1. an O vacancy near the interface of monoclinic HfO2(001) on amorphous SiO2, 3.4 Å into the monoclinic HfO2 from interface 1, at a site bonded to 3 Hf: HISS (remark: one site in one model; a metastable level in HSE06; the same calculation in HSE06 missed its lab check) defect level (0/-1) measured from the valence band edge of monoclinic HfO₂ 6.18 eV, defect level (-1/-2) measured from the valence band edge of monoclinic HfO₂ 5.93 eV